Simulation summary

formula	symmetry	system	method	result
andalusite (Al2SiO5)	-	under biaxial strain of -0.75% in the (001) plane	GGA-PBE	largest O–ligand distance in the first coordination shell 1.844 Å; out-of-plane strain ε_⊥ for the (001) orientation 0.427 %
M'-YTaO4	P2/c	[100] axis strained uniaxially by +0.8%	GGA-PBE	largest O–ligand distance in the first coordination shell 2.003 Å; ⟨ε_⊥⟩ -0.270 %